Relaxed structures from a DFT study of the gas-phase ligand exchange PtH2F4 + AlH3 → PtH3F3 + AlH2F

They can include metastable forms and fragments. Learned potentials proposed many of the starting structures.

A free molecule (4 F, 2 H and 1 Pt atoms, singlet), relaxed in ωB97X-D3(BJ):
7
pbc="F F F"
Pt -0.112 -0.43 -0.036
F 1.122 0.893 1.031
F -1.497 -1.387 -0.855
F -1.018 1.287 0.488
F 0.951 -1.973 -0.277
H 0.331 0.175 -1.332
H 0.223 1.435 0.98

A free molecule (3 F, 3 H and 1 Pt atoms, triplet), relaxed in ωB97X-D3(BJ):
7
pbc="F F F"
Pt -0.105 0.097 0.06
F -1.721 1.078 0.394
F 0.609 -0.614 1.742
F 1.435 1.311 0.081
H 0.874 -0.906 -0.615
H -0.226 0.261 -1.474
H -0.865 -1.228 -0.188
